{"formula": "AsSe2", "sg": "C2/m", "case": "(110) face, As-terminated, with Se beneath", "xc": "r2SCAN+rVV10", "calculated E_g(surface) [eV]": 0.73}
{"formula": "Ag2SiS3", "sg": "Cmc21", "case": "(100) face, AgS-terminated, with SiS beneath", "xc": "r2SCAN", "Ag surface-atom displacement along the outward normal, referenced to the slab center [Å]": -0.51, "S surface-atom displacement along the outward normal, referenced to the slab center [Å]": 0.07}
{"formula": "Eu2In", "sg": "Pnma", "case": "(101) face, In-terminated, with Eu and 2 Eu beneath", "xc": "r2SCAN", "atom-projected moment m of the Eu atoms closest to the surface [μB]": 7.06}
{"formula": "Bi10O12(SeO4)3", "sg": "C2", "case": "F on O's site, site 4c at 0.22 0.28 0.31", "xc": "r2SCAN with HSE06 band edges", "trap level E_t − E_v (+/-) [eV]": 1.79, "trap depth E_c − E_t (+/-) [eV]": 2.12}
{"formula": "CdZnSeS", "sg": "R3m", "case": "(11-20) surface, ending in CdZnSeS over CdZnSeS, from the bulk band edges", "xc": "HSE06", "electron affinity [eV]": 4.3}
{"formula": "ordered zinc-blende In0.5Ga0.5As", "case": "phosphorus interstitial migration, singly positive", "xc": "HSE06", "E_m in the (0 0 1) plane [eV]": 0.84}
{"formula": "ordered Hf0.5Zr0.5O2", "sg": "P21", "case": "cerium incorporated on the zirconium sublattice", "xc": "HSE06", "trap level E_t − E_v (0/-) [eV]": 3.37, "trap depth E_c − E_t (0/-) [eV]": 2.37, "trap level E_t − E_v (-/2-) [eV]": 5.61, "trap depth E_c − E_t (-/2-) [eV]": 0.13}
{"formula": "orthorhombic barium disilicate", "case": "neutral barium monovacancy, Ba-rich limit", "xc": "r2SCAN", "ΔE_f [eV]": 11.9}
{"formula": "silver bismuth sulphide (AgBiS2)", "sg": "R-3m", "case": "lead incorporated on the bismuth sublattice, Δμ at the growth limit of lowest defect ΔH_f", "xc": "r2SCAN with HSE06 band edges", "formation energy at the VBM for charge state 0 [eV]": 0.50, "formation energy at the VBM for charge state -1 [eV]": 0.50}
{"formula": "ordered Ba0.5Ca0.5CO3", "sg": "P21/m", "case": "chlorine incorporated on the oxygen sublattice, Wyckoff position 2e (0.64, 0.25, 0.51), at the chemical potential limit most favorable to the defect", "xc": "r2SCAN with HSE06 band edges", "remark": "further charges may be stable", "formation energy with the Fermi level at midgap [eV]": 3.22}
{"formula": "Ca8Al3", "sg": "P-1", "case": "neutral aluminum monovacancy, Wyckoff position 1h (0.5, 0.5, 0.5), in the Al-rich limit", "xc": "r2SCAN", "ΔE_f [eV]": 1.4}
{"formula": "RuAl0.733Ga0.267", "sg": "Pm-3m", "case": "random alloy", "xc": "r2SCAN", "enthalpy of mixing [meV/atom]": -4.9, "ΔH_mix/[x(1 − x)] [eV per shared site]": -0.050, "mass density [g/cc]": 8.70, "relative excess volume V^E/V_Vegard [%]": 0.0}
{"formula": "Rh1.125Zr1.875N4", "sg": "Pnma", "case": "random substitutional alloy", "xc": "r2SCAN", "mean absolute spin magnetic moment within Rh atomic spheres [μB]": 0.17}
{"formula": "SrGa2Sb2O7", "sg": "R32", "case": "(0001) surface, ending in half a plane of O over Sb", "xc": "r2SCAN", "E − E_VBM of occupied surface states [eV]": 0.69, "isotropic surface stress f (tensile positive) [N/m]": 0.3}
{"formula": "monoclinic HfO2", "sg": "P21/c", "case": "F on O's site next to S on O's site", "xc": "HSE06", "remark": "a level of F_O–S_O may be missing", "spin magnetic moment in the +3 charge state [μB]": 0, "spin magnetic moment in the +1 charge state [μB]": 0, "spin magnetic moment in the -1 charge state [μB]": 0}
{"formula": "TiSnO4", "sg": "I41md", "case": "chromium incorporated on the tin sublattice", "xc": "r2SCAN with HSE06 band edges", "luminescence band width at room temperature for capture of an electron by the defect with charge 0 [eV]": 0.62}